First-principles data

With DFT (PBEsol), we obtain for Ba4SiGeO8 (Pmn21) (remark: doubtful: the cell and its end members may not have kept one structure) a mixing energy relative to Ba2SiO4 and Ba2GeO4 in the Pnma structure of 3.156 meV atom⁻¹.